* CdHgZn2Te3Se [Cm]: PBE0 isotropic aggregate VS 1.780 km s⁻¹, θD from elastic constants 190.0 K